Calculated properties

formula & system & theory & remark & C_Q(²H) [MHz] & asymmetry parameter of the nuclear quadrupole interaction \\
\hline
InGaZnO4 in a low-density amorphous state at 5.53 g/cm³ & H atom (neighbours Ga at 1.74 Å (which has 4 O), Zn at 1.83 Å (3 O), Zn at 2.14 Å (4 O); nearest O at 2.58 and 2.63 Å) at interstitial H (charge -1; as H on metal; nearest metals Ga at 1.7 Å, Zn at 1.8 Å, Zn at 2.1 Å, Zn at 3.3 Å and Ga at 3.7 Å) & LAK on r2SCAN geometries & such values missed their lab check, which had only other elements; a learned potential made the glass; usually not the lowest form at this charge; includes a lasting rearrangement of the glass & 0.051 & 0.40 \\
non-crystalline In-Zn oxide of metal composition In:Zn = 1:3 & H atom (of a hydroxyl; nearest O at 1.010 and 1.50 Å; its O has Zn at 2.00 Å (which has 3 O), Zn at 2.02 Å (5 O), In at 2.16 Å (6 O)) at interstitial H (charge -1; as a hydroxyl; nearest metals Zn at 2.3 Å, Zn at 2.4 Å, In at 2.7 Å, Zn at 2.7 Å and Zn at 2.8 Å) & LAK on r2SCAN geometries & such values missed their lab check, which had only other elements; a learned potential made the glass; it may ionize in a larger cell; metals trap two of the electrons, and in HSE06 such forms are almost never as stable as charge +1 & 0.163 & 0.07 \\
non-crystalline In–Ga–Zn oxide with [In]:[Ga]:[Zn] = 2:1:1 & H atom (neighbours Ga at 1.71 Å (which has 3 O), In at 1.96 Å (5 O); nearest O at 2.74 and 2.80 Å) at an O vacancy holding one H (charge +1; as H on metal; the missing O was bonded to 3 In and 1 Ga; nearest metals In at 2.0 Å, Ga at 2.0 Å, In at 2.7 Å, In at 3.3 Å and Ga at 3.6 Å) & HSE06 on r2SCAN geometries & such values missed their lab check, which had only other elements; a learned potential made the glass & 0.053 & 0.43 \\